Simulation summary

O vacancy near the SiO2/4H-SiC(11-20) interface, 0.0 Å into the amorphous SiO2 from interface 1, total charge +1, reaction: Si-H-Si → Si-Si + H on a nearby anion by HISS + transition-state theory with a kT/h prefactor (remark: one path at one site in one model; not checked against measurements) => log10(k_forward [s⁻¹]), ZPE included, at 125 °C -11.4, log10(k_forward [s⁻¹]), ZPE included, at 400 °C -1.3, decadic logarithm of the ZPVE-corrected rate constant of the reverse reaction in s⁻¹ at 125 °C -10.5, decadic logarithm of the ZPVE-corrected rate constant of the reverse reaction in s⁻¹ at 400 °C -0.7
a Ge dangling bond (backed by three Si) near the interface of SiO2 on relaxed Si0.75Ge0.25(001), 0.5 Å into the Si0.75Ge0.25 from interface 2, total charge 0, reaction: Ge• + H2O → Ge-OH + H by RPBE + transition-state theory with a kT/h prefactor (remark: one path at one site in one model; the released atom ends up bonded, not free; the reactants have a lower arrangement; not checked against measurements) => log10(k_forward [s⁻¹]), ZPE included, at 125 °C 3.4, log10(k_forward [s⁻¹]), ZPE included, at 400 °C 7.5
dangling bond of O3≡Si• type near the SiO2/Si0.5Ge0.5(001) interface (Si0.5Ge0.5 strained to Si), 3.6 Å into the amorphous SiO2 from interface 2, total charge 0, reaction: Si-Cl + H2O → Si-OH + HCl by r2SCAN + transition-state theory with a kT/h prefactor (remark: one path at one site in one model; the reactants have a lower arrangement; not checked against measurements) => log10(k_forward [s⁻¹]), ZPE included, at 125 °C -1.4, log10(k_forward [s⁻¹]), ZPE included, at 400 °C 4.7